First-principles data

crystal	symmetry	case	theory	remark	relative energy vs. the run started from ferromagnetic order [meV per Fe atom]
tetragonal Ba$_2$FeF$_6$	#139	nonmagnetic calculation	r²SCAN-L	doubtful: it includes the strain energy of another functional's geometry	1053
orthorhombic Hf$_4$Fe$_3$Pt	#47	nonmagnetic calculation	AM05	doubtful: it includes the strain energy of another functional's geometry	-3.39
CaFeSi2O6	C2/c	spins alternating (001) planes	LAK	doubtful: it includes the strain energy of another functional's geometry	-79.59
Fe2Ga2O5	P-3m1	no spin	vdW-DF-cx	doubtful: it includes the strain energy of another functional's geometry	1056
trigonal Cs$_2$FeF$_6$	#164	nonmagnetic calculation	LDA	doubtful: it includes the strain energy of another functional's geometry	397.7
Fe2Pt5Zn	I4/mmm	no spin	WC	doubtful: it includes the strain energy of another functional's geometry	546.3
monoclinic Y$_2$FeC$_2$	#12	nonmagnetic calculation	RPA@PBEsol	doubtful: it includes the strain energy of another functional's geometry	-0.17
hexagonal Fe$_6$InGaB	#174	nonmagnetic calculation	RPA@PBEsol	doubtful: it includes the strain energy of another functional's geometry	472.4